Calculated properties

- CaZn3O4 (space group Amm2): HSE06@PBE calculated band gap 2.83 eV
- lead strontium fluoride PbSrF₄ (space group R3̄m, rhombohedral): DFT-r2SCAN (remark: doubtful: it includes the strain energy of another functional's geometry) formation energy -3.38 eV per atom
- As₄Ge₃ (space group P4̄3m, cubic): PET-OMat-S (machine-learned potential) shear modulus (Hill average) 28.13 GPa, Young's modulus (Hill average) 68.86 GPa, elastic constant C11 66.92 GPa, elastic constant C12 28.88 GPa, elastic constant C44 36.57 GPa, Poisson's ratio (Hill average) 0.224
- Pt5Al3 (space group Pbam): MEAM (force field) volume 14.3 Å³ per atom
- HfO₄Si (space group F4̄3m, cubic), -1.6% biaxial strain in the (001) plane: DFT-PBE density 3.234 g/cm³, mean distance to the nearest neighbour 1.680 Å, shortest distance from Hf to its first shell of neighbours 1.932 Å, longest distance from Hf to its first shell of neighbours 1.932 Å, strain normal to the (001) plane 2.433 %; vs experiment: unstrained HfO4Si (hafnon, I41/amd): density 6.97 g/cm³ (calculated from X-ray cell, synthetic)
- indium gallium aluminum oxide In₂GaAlO₆ (space group R3, rhombohedral), -1.6% biaxial strain in the (0001) plane: DFT-PBE electron effective mass 0.22 electron masses
- SSeTe₂Ti₂, ultrathin sheet: revPBE work function 4.87 eV
- GeInS₄Sb (space group I4̄m2, tetragonal), on the lattice of GeBiSbS4: DFT-PBE density of states within about 0.2 eV of the Fermi level 0.143 states/eV per atom
- CNZr₃ (space group R3c, rhombohedral): LAK formation energy -1.09 eV per atom
- intermetallic Co₃PdPt₂ (space group P3m1, trigonal): revPBE density of states within about 0.2 eV of the Fermi level 1.013 states/eV per atom, spin polarisation near the Fermi level -64.03 %, largest spin moment on one atom 1.986 μB
- Cl₂Li₅PS₄ (space group Amm2, orthorhombic), +1% biaxial strain in the (001) plane, other dimensions held: DFT-PBE hole mass (harmonic mean over directions) 1.544 m_e, energy relative to the unstrained cell 0.890 meV/atom, mean in-plane stress, positive in tension 0.715 GPa
- lanthanum yttrium aluminum oxide La₂YAl₃O₉ (space group P4/mmm, tetragonal): MACE-MPA-0 (machine-learned potential) bulk modulus 196 GPa
- ordered WSe₀.₅Te₁.₅ (space group P3m1, trigonal): DFT (LDA) calculated band gap 0.67 eV
- GeO₇SiY₂ (space group Cm, monoclinic), +2% biaxial strain in the (001) plane, other dimensions held: DFT-PBEsol electron effective mass 0.47 electron masses
- CdHf3O4H6 (space group Fm-3m), at 12 GPa: SevenNet-0 (machine-learned potential) volume 9.7 Å³ per atom
- La2Sc2InGa2N7 (space group Imm2), on the lattice of Y2Sc2InGa2N7: DFT-r2SCAN electron effective mass 0.90 electron masses
- intermetallic LiPt₆Cd (space group P4/mmm, tetragonal): PET-OMAD-S (machine-learned potential) volume 14.9 Å³ per atom
- ClOPr (space group P4/nmm, tetragonal), +1.5% biaxial strain in the (001) plane: DFT (LDA) strain normal to the (001) plane -1.619 %
- ordered Ge₀.₅Si₀.₅O₂ (space group F4̄3m, cubic): AM05 bulk modulus 122 GPa
- ordered Cs₀.₅Rb₀.₅Cl (space group P3̄m1, trigonal), +3% biaxial strain in the (0001) plane, other dimensions held: GW (G0W0 from PBE) calculated smallest direct gap 7.527 eV
- gallium aluminum phosphide Ga₅AlP₆ (space group R3, rhombohedral): DFT-PBEsol density 3.854 g/cm³, mean distance to the nearest neighbour 2.353 Å, lattice constant a 6.646 Å, lattice constant c 18.97 Å, mean distance from the P site to its 4 nearest neighbours 2.357 Å
- scandium iron chloride ScFeCl₆, ultrathin sheet, +2% biaxial strain in its plane: DFT-PBEsol (remark: doubtful) hole mass (harmonic mean over directions) 4.499 m_e
- intermetallic Hf₂Ag (space group I4/mmm, tetragonal), +3% biaxial strain in the (001) plane: DFT-PBEsol lattice constant a 3.273 Å, lattice constant c 11.37 Å, density 12.67 g/cm³, mean distance to the nearest neighbour 2.971 Å, shortest distance from Ag to its first shell of neighbours 2.971 Å, longest distance from Ag to its first shell of neighbours 3.273 Å
- AlB₃N₄ (space group P6̄m2, hexagonal), at 2 GPa: GFN1-xTB (tight binding) calculated band gap 0.00 eV